formula; symmetry; functional; remark; E_form [eV/atom]
Re2SSe3; P-3m1; PBE; doubtful: it includes the strain energy of another functional's geometry; -0.11